Calculated properties

Q: What does DFT (PBEsol) give for rubidium azide (R-3m, #166)?
A: The Hill shear modulus is 4.00 GPa, the isotropic Young's modulus in the Voigt–Reuss–Hill (VRH) scheme is 11.06 GPa, the elastic constant C11 is 19.15 GPa, the elastic constant C12 is 9.55 GPa and the elastic constant C13 is 14.25 GPa.

Q: What does DFT (PBEsol) give for Ga2AlBAs4 (R3m)?
A: The Hill shear modulus is 46.76 GPa, the isotropic Young's modulus in the Voigt–Reuss–Hill (VRH) scheme is 117.2 GPa, the elastic constant C11 is 140.5 GPa, the elastic constant C12 is 46.79 GPa, the elastic constant C13 is 40.11 GPa and the elastic constant C33 is 177.6 GPa.

Task: estimate the MACE-MPA-0 (machine-learned potential) result for Nb2SbAu9 (P-3m1) (remark: doubtful: it relaxed to a cell whose proportions differ from the given one's by over 8%).
Answer: Hill shear modulus 15.89 GPa, isotropic Young's modulus in the Voigt–Reuss–Hill (VRH) scheme 45.83 GPa, elastic constant C11 154.3 GPa, elastic constant C12 121.5 GPa, elastic constant C13 115.2 GPa and elastic constant C33 169.0 GPa

Task: estimate the PET-MAD-S 1.6 (machine-learned potential) result for Ta₃Mo₅ (Cmmm, #65).
Answer: Hill shear modulus 83.64 GPa, isotropic Young's modulus in the Voigt–Reuss–Hill (VRH) scheme 217.5 GPa, Poisson's ratio (Hill) 0.300, longitudinal wave speed cL in a polycrystal 4.770 km/s, transverse elastic wave velocity in the polycrystal 2.548 km/s and Debye characteristic temperature from elastic data 333.0 K